orthorhombic InAlB2P4 (#25), under 10 GPa pressure
functional: PBEsol
lowest optical phonon at the zone centre (negative if imaginary): 68.33 cm⁻¹

orthorhombic Zr4V4Al3Ga (#38)
functional: PET-OMAD-S (machine-learned potential)
lowest optical phonon at the zone centre (negative if imaginary): -49.49 cm⁻¹

monoclinic Rb2H2Te (#15)
functional: r2SCAN
lowest optical phonon at the zone centre (negative if imaginary): -68.71 cm⁻¹
mean electronic relative permittivity: 3.271
long-wavelength refractive index (mean over directions): 1.808

cubic ScRhNiZn (#216)
functional: HISS
lowest optical phonon at the zone centre (negative if imaginary): 172.4 cm⁻¹